DFT results

r2SCAN+rVV10 predicts that a 2D sheet of Mn2SSe2 (2L, parallel orientation, Se eclipsing Se) has a work function Φ of 5.68 eV.